First-principles data

r²SCAN predicts that ordered Cd0.5Hg0.5Se (space group Imma, No. 74) has a formation energy of -0.4 eV/atom.
GGA-PBEsol predicts that Cs2ScRuO6 (space group Fm-3m, No. 225) has a formation energy of -1.7 eV/atom.
AM05 gives ordered ZrSnS3.5Se0.5 (space group Cm, No. 8) (remark: doubtful: it includes the strain energy of another functional's geometry) a formation energy of -0.9 eV/atom.
SevenNet-0 (machine-learned potential) predicts that Hf6CN2 (space group P-31m, No. 162) has a formation energy of -1.2 eV/atom.
BLYP+D3(BJ) gives Ba2AgSbO6 (space group I4/m) (remark: doubtful: it includes the strain energy of another functional's geometry) a formation energy of -1.9 eV/atom.
GGA-PBEsol gives Nb6Ga2C (space group I4/mmm, No. 139) a formation energy of -0.3 eV/atom.
SOGGA predicts that Pd8AuGe2 (space group C2/m, No. 12) (remark: doubtful: it includes the strain energy of another functional's geometry) has a formation energy of -0.3 eV/atom.
GGA-PBEsol gives CuZnHgBS4 (space group I-4, No. 82) a formation energy of -0.5 eV/atom.
HSE predicts that FrTlMnF5 (space group Pmmm) has a formation energy of -2.6 eV/atom.
RPA@r2SCAN predicts that NbTaAl (space group P63/mmc, No. 194) has a formation energy of -0.2 eV/atom.
MS2 gives ordered In0.2Al0.8As0.2P0.2Sb0.6 (space group Cm, No. 8) (remark: doubtful: it includes the strain energy of another functional's geometry) a formation energy of -0.3 eV/atom.
PET-OMAD-S (machine-learned potential) gives Cu3In2Ag (space group Amm2) a formation energy of 0.1 eV/atom.
GGA-PBEsol gives InGa2Al3N6 (space group P3m1, No. 156) a formation energy of -0.9 eV/atom.
r2SCAN+rVV10 predicts that CrPtPdNi (space group P2/m, No. 10) (remark: not the ground state; doubtful: it includes the strain energy of another functional's geometry) has a formation energy of 0.0 eV/atom.
GGA-PBEsol predicts that MnNi3 (space group I4/mmm, No. 139) has a formation energy of -0.1 eV/atom.
r2SCAN+rVV10 gives LiRuPb2O6 (space group I4/m, No. 87) (remark: doubtful: it includes the strain energy of another functional's geometry) a formation energy of -1.3 eV/atom.
HSE predicts that ordered Zn0.5Cd0.5GeAs2 (space group P1, No. 1) (remark: doubtful: it includes the strain energy of another functional's geometry) has a formation energy of -0.2 eV/atom.
WC predicts that CrTiSiC3 (space group P3m1, No. 156) (remark: doubtful: it includes the strain energy of another functional's geometry) has a formation energy of 0.1 eV/atom.
LAK predicts that ordered In0.5Al0.5P0.75Sb0.25 (space group Cm, No. 8) (remark: doubtful: it includes the strain energy of another functional's geometry) has a formation energy of -0.5 eV/atom.
r²SCAN predicts that cubic antiperovskite Sr3SiO (space group Pm-3m, No. 221) has a formation energy of -1.5 eV/atom.
LDA predicts that Ni2CuGa (space group P4/mmm, No. 123) has a formation energy of -0.3 eV/atom.
revTPSS gives MoCr4Al (space group F-43m) a formation energy of 0.0 eV/atom.
r²SCAN gives Ta2Ni12Si7 (space group P-3, No. 147) a formation energy of -0.5 eV/atom.
GGA-PBEsol predicts that BaSn3O4 (space group P-62c, No. 190) has a formation energy of -1.8 eV/atom.